IrZn<sub>2</sub>Sb (iridium zinc antimonide) (C2/m, monoclinic)
functional: r2SCAN+rVV10
net magnetic moment μ: 0.00 μB per atom

Ba<sub>2</sub>SiB<sub>2</sub>F<sub>14</sub> (C2/m, monoclinic)
functional: r²SCAN
net magnetic moment μ: 0.00 μB per atom

Lu<sub>2</sub>CuFeO<sub>5</sub> (lutetium copper iron oxide) (P31m, trigonal)
functional: r2SCAN+U
net magnetic moment μ: 0.00 μB per atom

FeInIrS<sub>5</sub> (iron indium iridium sulfide) (P2/m, monoclinic)
functional: HSE06+D3
net magnetic moment μ: 0.00 μB per atom

MoTcBr<sub>7</sub> (molybdenum technetium bromide) (P-1, triclinic)
functional: r2SCAN+rVV10
remark: the magnetic order is undecided
net magnetic moment μ: 0.08 μB per atom

BiRuF<sub>7</sub> (bismuth ruthenium fluoride) (P2<sub>1</sub>2<sub>1</sub>2<sub>1</sub>, orthorhombic)
functional: r2SCAN+rVV10
remark: the magnetic order is undecided
net magnetic moment μ: 0.00 μB per atom

BiScSnO<sub>5</sub> (bismuth scandium tin oxide) (P2<sub>1</sub>/m, monoclinic)
functional: r2SCAN+rVV10
net magnetic moment μ: 0.00 μB per atom

Ti<sub>4</sub>Mn<sub>2</sub>AlC<sub>5</sub> (titanium manganese aluminum carbide) (P6<sub>3</sub>/mmc, hexagonal)
functional: r²SCAN
net magnetic moment μ: 0.00 μB per atom

BiBO<sub>3</sub> (P6<sub>3</sub>22, hexagonal)
functional: r2SCAN+rVV10
net magnetic moment μ: 0.00 μB per atom

Co<sub>12</sub>Pd<sub>4</sub>N<sub>3</sub> (cobalt palladium nitride) (I4/mmm, tetragonal)
functional: r²SCAN
net magnetic moment μ: 1.20 μB per atom

Fe<sub>2</sub>PdS<sub>4</sub> (iron palladium sulfide) (Pmn2<sub>1</sub>, orthorhombic)
functional: r2SCAN+rVV10
net magnetic moment μ: 0.00 μB per atom

HfVO4 (C2/m)
functional: r2SCAN+U
remark: the magnetic order is undecided
net magnetic moment μ: 0.17 μB per atom